DFT results

Crystal  Method  Segregation energy normalized by the number of defects [eV]  Grain boundary energy per unit area [J m-2]  Grain boundary excess volume [Å]  RA product [fΩ m²]
a Σ3(111) grain boundary in W with S for its tight atom  r2SCAN (relaxing)  -3.27  -0.365  0.917  1.806